{"compound": "single Co atom adsorbed on the Mo(110) surface at a biaxial tensile strain of 3%", "method": "r²SCAN+rVV10", "remark": "functionals disagree on its spin", "distance to the nearest Mo atom (at the easiest hop's saddle) [Å]": 2.38, "height above the clean surface's outermost atom (at the easiest hop's saddle) [Å]": 1.85, "Bader charge (at the easiest hop's saddle) [e]": -0.22, "magnitude of its Hirshfeld spin moment (at the easiest hop's saddle) [μB]": 1.99}
{"compound": "amorphous Si3N4 with 4.3 NH2 and 4.3 NH per 100 Å² of surface", "system": "MoO2Cl2 adsorbed on a full inhibitor layer of CF3C2H4SH (bound by CF3C2H4SH + NH2* → C3H4SF3* + NH3; 3.4 per nm²), less one molecule per cell,, 1.16 nm² surface unit cell", "method": "HSE06-D3(BJ)//r²SCAN+rVV10", "remark": "not checked against measurements; one patch of a glass that a learned potential made; the reference layer relaxed to a lower form; the slab has a lower form", "molecular adsorption energy (negative if bound) [eV]": -0.91}
{"compound": "GaN (wurtzite), Sr content 25% and Zr content 25% of cation sites", "system": "zero stress, one Ga24Sr12Zr12N48 special quasirandom structure (SQS)", "method": "LDA", "remark": "not checked against measurements", "lattice constant a [Å]": 3.466, "lattice constant c [Å]": 5.316}
{"compound": "wurtzite GaN", "space_group": "P63mc", "system": "Li on Ga's site, charge -1, spin 1/2, about C3v symmetry, nucleus: Ga with 4 N at 1.94 to 1.95 Å, 4.37 Å from the atom with the most spin, mean of 6 alike", "method": "PBEsol on HSE06 geometries", "remark": "the isotropic part lacks core polarization", "isotropic ⁶⁹Ga hyperfine coupling a [MHz]": -8.47, "axial ⁶⁹Ga hyperfine coupling b (A∥ = a + 2b) [MHz]": 0.91}
{"compound": "hydroxylated monoclinic ZrO2(-111), with 4.5 bridging OH per nm²", "system": "reaction O-Zr(NMe2)3* + H2O → O-Zr(NMe2)2(OH)* + HNMe2 (co-reactant's ligand exchange; following O-H* + Zr(NMe2)4 → O-Zr(NMe2)3* + HNMe2; the grafted Zr is bonded to two O of the surface), 1.33 nm² cell", "method": "ωB97M-V//r²SCAN+rVV10", "remark": "r2SCAN+rVV10 missed its lab check on barriers; a higher saddle may lie on the way; the barrier may be largely the molecule's release from another site", "activation barrier (from the adsorbed state) [eV]": 1.33, "transition-state energy (relative to the separated reactants) [eV]": 0.08, "reverse barrier (from the adsorbed products) [eV]": 1.08}
{"compound": "non-crystalline InGaZnO4", "system": "In atom (bonded to 6 O; 3.80 Å from the defect) at an O vacancy holding two H (charge 0; as two H on metals; the missing O was bonded to 2 Ga and 1 Zn; nearest metals Ga at 1.7 Å, Ga at 1.9 Å, Zn at 2.0 Å, Zn at 3.8 Å and In at 3.9 Å)", "method": "r2SCAN", "remark": "not checked against measurements; a learned potential made the glass; with the core hole its sign may differ", "initial-state In 1s binding-energy shift (relative to its element's mean in the defect-free film) [eV]": 0.30, "initial-state In 1s binding-energy shift (relative to the same atom without the defect) [eV]": -0.01}
{"compound": "cleavage of chlorine from surface-bound SiHCl2, with SiHCl and Cl both staying adsorbed, on CoSi2(111) terminated by silicon", "method": "harmonic transition-state theory on RPBE//rev-vdW-DF2", "log10 of the forward rate constant in s⁻¹ (200 °C)": 10.1, "log10 of the forward rate constant in s⁻¹ (300 °C)": 10.6, "log10 of the forward rate constant in s⁻¹ (400 °C)": 10.9, "log10 of the backward rate constant in s⁻¹ (300 °C, per site at unit coverages)": 10.6}
{"compound": "amorphous In-Ga-Zn oxide (In:Ga:Zn = 4:2:3)", "system": "In atom (bonded to 5 O; 3.20 Å from the defect) at interstitial H (charge -1; as H on metal; nearest metals In at 1.9 Å, In at 1.9 Å, Ga at 2.8 Å, Ga at 2.9 Å and In at 3.2 Å)", "method": "r2SCAN", "remark": "not checked against measurements; a learned potential made the glass; usually not the lowest form at this charge; without the cell's charged background, about 0.2 eV higher per unit of positive charge; with the core hole its sign may differ", "initial-state In 1s binding-energy shift (relative to its element's mean in the defect-free film) [eV]": -0.21, "initial-state In 1s binding-energy shift (relative to the same atom without the defect) [eV]": -0.12}
{"compound": "reaction Ru(cymene)(chd)* → Ru(cyclo[C(C(CH3)2)CHCHC(CH3)CHCH])(chd)* + H* on Ru(10-11)", "system": "chd: 1,3-cyclohexadiene, cymene: p-cymene", "method": "rev-vdW-DF2", "C-H distance in the transition state (breaking bond) [Å]": 1.45, "magnitude of the transition state's imaginary frequency (rigid slab) [cm-1]": 828, "net Bader charge on the adsorbate in the transition state [e]": -0.26, "zero-point correction to the forward barrier [eV]": -0.14}
{"compound": "the reaction Rh(cyclo[CH2CHCHCHCHCH])* → Rh* + cyclo[CH2CHCHCHCHCH]* on Rh(111)", "method": "harmonic transition-state theory on optB88-vdW//rev-vdW-DF2", "remark": "the same calculation in rev-vdW-DF2 missed its lab check on barriers; DFT didn't follow the whole path", "log10 of the forward rate constant in s⁻¹ (200 °C)": 4.4, "log10 of the forward rate constant in s⁻¹ (300 °C)": 5.9, "log10 of the forward rate constant in s⁻¹ (400 °C)": 6.9, "log10 of the backward rate constant in s⁻¹ (300 °C, per site at unit coverages)": 5.8}
{"compound": "NaCl-type Ga0.75Sc0.25N with In substituting 16.7% of the cations", "system": "zero stress, one Ga28Sc12In8N48 special quasirandom structure (SQS)", "method": "PBEsol", "remark": "not checked against measurements", "lattice constant a [Å]": 4.371}
{"compound": "OH-terminated m-HfO2(-111) (terminal OH: 2.3 nm⁻², bridging OH: 2.3 nm⁻²)", "system": "O atom (bonded to N, and to Hf of the surface) of intact adsorbed N2O, adsorption density 0.76 nm⁻²", "method": "r²SCAN ΔSCF on r²SCAN+rVV10 geometries", "remark": "its lab check passed, but had no case like this; less sure, as electrons probably drifted into a level that the hole pulls down", "core-level O 1s binding energy (from the vacuum level of the adsorbate-free surface, calibrated to one measured line) [eV]": 540.76, "core-level O 1s binding-energy shift (relative to the substrate's own line) [eV]": 5.56, "final-state (screening) part of the O 1s shift (relative to the substrate's own line) [eV]": 1.77}